ZrPd2Zn (space group Fm-3m) / DFT-r2SCAN / calculated band gap E$_g$ 0.00 eV
monoclinic CsRbNaBP$_2$ (space group C2/m) / DFT-HSE06 / calculated band gap E$_g$ 2.44 eV
Li4AlRuO6 (space group C2) / DFT-HSE06 / calculated band gap E$_g$ 2.83 eV
Fr2PbO3 (space group Cmcm) / DFT-HSE06 / calculated band gap E$_g$ 2.60 eV
triclinic C$_{11}$H$_9$BrCl$_2$O$_2$ (space group P$\bar{1}$) / DFT-HSE06 / calculated band gap E$_g$ 3.52 eV
tetragonal CmTeF (space group P4/nmm) / DFT-HSE06 / calculated band gap E$_g$ 1.31 eV
K5U2O4F9 (space group C2/c) / DFT-HSE06 / calculated band gap E$_g$ 5.16 eV
sodalite-type ZnO / DFT-HSE06 / calculated band gap E$_g$ 2.70 eV [experimental value: ZnO (wurtzite, P63mc): band gap 3.37 eV]